First-principles data

1. orthorhombic Ga2O5Zn2 [Pbca, orthorhombic]: DFT-r2SCAN density 6.04 g/cm³, energy above competing phases 175 meV/atom, cohesive energy 4.29 eV/atom
2. GdBi3 [P63/mmc]: DFT-r2SCAN density 10.70 g/cm³, energy above competing phases 169 meV/atom, cohesive energy 3.09 eV/atom, states at Fermi level 0.56 per eV per atom
3. Cu2HgGeTe3S [Cm]: r2SCAN+rVV10 density 6.54 g/cm³, energy above competing phases 36 meV/atom, cohesive energy 3.12 eV/atom, states at Fermi level 0.02 per eV per atom
4. ZrCuSiAs-type AsLaOZn: DFT-r2SCAN density 6.43 g/cm³, energy above competing phases -130 meV/atom, cohesive energy 4.86 eV/atom
5. trigonal SbTe [P-3m1, trigonal]: r2SCAN+D4 density 6.34 g/cm³, energy above competing phases 3 meV/atom, states at Fermi level 0.02 per eV per atom
6. triclinic Mo7O56P16Ru [P-1, triclinic]: r2SCAN+U density 3.48 g/cm³, energy above competing phases 6 meV/atom
7. trigonal Cr2GaMn3 [P-3m1, trigonal]: DFT-r2SCAN density 6.53 g/cm³, energy above competing phases 27 meV/atom, cohesive energy 3.34 eV/atom, states at Fermi level 0.60 per eV per atom
8. SnGeTe3 [P-31m]: DFT-r2SCAN density 5.71 g/cm³, energy above competing phases -21 meV/atom, cohesive energy 2.95 eV/atom, states at Fermi level 0.47 per eV per atom
9. Mg3BeS4 [I-42m]: DFT-r2SCAN density 2.15 g/cm³, energy above competing phases 60 meV/atom, cohesive energy 4.09 eV/atom
10. hexagonal GeSmZn [P63/mmc, hexagonal]: DFT-r2SCAN density 7.60 g/cm³, energy above competing phases -84 meV/atom, states at Fermi level 0.23 per eV per atom
11. BaSrNb4N8 [P-31m]: DFT-r2SCAN density 4.94 g/cm³, energy above competing phases -50 meV/atom, cohesive energy 6.08 eV/atom
12. SrSmAlO4 [I4mm]: DFT-r2SCAN density 6.44 g/cm³, energy above competing phases 8 meV/atom
13. triclinic CrHf7O16 [P1, triclinic]: r2SCAN0 density 9.61 g/cm³, energy above competing phases 62 meV/atom
14. triclinic Fe21O23 [P1, triclinic]: r2SCAN+U density 5.56 g/cm³, energy above competing phases 42 meV/atom
15. orthorhombic Ga2Se4Sr [Cccm, orthorhombic]: r2SCAN+rVV10 density 4.85 g/cm³, energy above competing phases 5 meV/atom, cohesive energy 3.92 eV/atom
16. Pd6Al [R-3m]: DFT-r2SCAN density 10.66 g/cm³, energy above competing phases 78 meV/atom, cohesive energy 4.35 eV/atom, states at Fermi level 0.82 per eV per atom
17. trigonal Hf3Mn8Nb [P3m1, trigonal], NM calculation: DFT-r2SCAN density 10.94 g/cm³, cohesive energy 4.20 eV/atom, states at Fermi level 1.35 per eV per atom
18. monoclinic Bi2Pb4Se7 [C2/m, monoclinic]: r2SCAN+rVV10 density 7.74 g/cm³, energy above competing phases 51 meV/atom, cohesive energy 3.33 eV/atom
19. trigonal Cu2GaY3 [P-3m1, trigonal]: r2SCAN+rVV10 density 6.03 g/cm³, energy above competing phases 39 meV/atom, cohesive energy 4.43 eV/atom, states at Fermi level 0.54 per eV per atom
20. monoclinic K2N4NiO12 [Cc, monoclinic]: r2SCAN+rVV10 density 2.52 g/cm³, energy above competing phases -4 meV/atom, cohesive energy 4.02 eV/atom
21. hexagonal GaSn3Zr5 [P63/mcm, hexagonal]: DFT-r2SCAN density 7.59 g/cm³, energy above competing phases -62 meV/atom, cohesive energy 5.29 eV/atom, states at Fermi level 0.62 per eV per atom
22. LiVO3 [P-1]: DFT-r2SCAN density 2.89 g/cm³, energy above competing phases -8 meV/atom, cohesive energy 5.49 eV/atom [experimental value: LiVO3 (monoclinic, C2/c): density = 3.0005 g/cm³]
23. monoclinic NbPbTe6 [C2/m, monoclinic]: r2SCAN+rVV10 density 7.09 g/cm³, energy above competing phases 123 meV/atom, cohesive energy 3.35 eV/atom, states at Fermi level 0.48 per eV per atom
24. monoclinic Ga6Mn5 [C2/m, monoclinic]: DFT-r2SCAN density 6.96 g/cm³, energy above competing phases 40 meV/atom, cohesive energy 3.20 eV/atom, states at Fermi level 0.47 per eV per atom